First-principles data

| crystal | symmetry | method | remark | net magnetization [Bohr magnetons per atom] |
|---|---|---|---|---|
| Nb2N | P-3m1 | r²SCAN+rVV10 | - | 0.0 |
| CsNdMgTe3 | Cmcm | DFT (PBE) | 4f moments left out | 0.0 |
| lithium scandium double tungstate (LiScW2O8) | P2 | DFT (r2SCAN) | - | 0.0 |
| YFeBr | P-3m1 | r²SCAN+rVV10 | the magnetic order is undecided | 0.4 |
| ordered InI0.5Br0.5 | P4/mmm | DFT (PBE) | - | 0.0 |
| Sc3Hg4Si | Immm | DFT (r2SCAN) | - | 0.0 |
| LaIrCuGe2 | P4/nmm | DFT (PBE) | - | 0.0 |
| paraelectric SbSI | Pnma | r²SCAN+rVV10 | - | 0.0 |